First-principles data

amorphous SiO2, one HF molecule, at one cell's lowest site, centred 2.57 Å from the nearest atom of the undisturbed glass, closest contact H to O 1.66 Å, at rest by r²SCAN+rVV10 (remark: a learned potential made the glass) → net Bader charge on the molecule -0.04 e, internuclear distance of the molecule's bond 0.952 angstrom, Δr_max of the host atoms 0.09 angstrom, deformation energy of the glass 0.07 eV